Calculated properties

We ran GFN1-xTB (tight binding) on InAlP2 [P-4m2] and found that its atomic volume is 23.8 Å^3/atom.